Simulation summary

| Crystal | Symmetry | System | Method | Resistivity change with the assumed scattering rate scaled by 0.1 [%] | DMFT power factor in the paramagnetic state at 600 K [μW/(cm K²)] | κe(600 K) from paramagnetic DMFT [W m⁻¹ K⁻¹] |
|---|---|---|---|---|---|---|
| Ga2Fe3Mn | C2/c, no. 15 | - | r2SCAN+DMFT at 600 K with a fixed double counting | 4 | 0.0 | 10.0 |
| Cu13Mn3 | Im-3m, no. 229 | double counting: fixed, bands: r2scan, kelvin: 600 | r2SCAN+DMFT at 600 K with a fixed double counting | 13 | 21.9 | 19.4 |